1. cubic MnIrCoSn in F-43m: SOGGA11 density of states N(E) averaged over approximately EF ± 0.2 eV 0.310 states/eV per atom, avg. Fermi velocity vF 5.452 10⁵ m/s, degree of spin polarisation around EF 83.96 %, largest atomic spin magnetic moment 3.454 μ_B
2. rhombohedral Sc3Fe2Co6Ni in R-3m: PBEsol+SOC density of states N(E) averaged over approximately EF ± 0.4 eV 1.226 states/eV per atom, largest atomic spin magnetic moment 2.332 μ_B, largest single-atom μ_orb (magnitude) 0.082 μ_B
3. KTlI2 in R-3m: RPA@r2SCAN ΔHf -1.35 eV per atom
4. rhombohedral InGaAl5P7 in R3m, +1% (0001) biaxial strain: hybrid DFT (HSE06) calculated direct gap Eg,dir 2.249 eV, directional harmonic mean hole mass ⟨1/mh*⟩⁻¹ 0.396 m₀, energy relative to the unstrained structure 2.485 meV atom⁻¹, average of the two in-plane principal stresses (tension taken as positive) 1.853 GPa